GaS in R-3m by r2SCAN -> electron density-of-states effective mass 0.65 mₑ, valence-band DOS effective mass 0.95 mₑ, average hole effective mass (r2SCAN) 0.49 mₑ, minimum energy separation to the next conduction band for states near the CBM 0.65 eV, minimum directional electron effective mass 0.40 mₑ, largest principal value of the conduction-band effective mass tensor 0.40 mₑ
BaGaBi2 in I4/mmm, (103) surface by r2SCAN+rVV10 -> work function φ 3.89 eV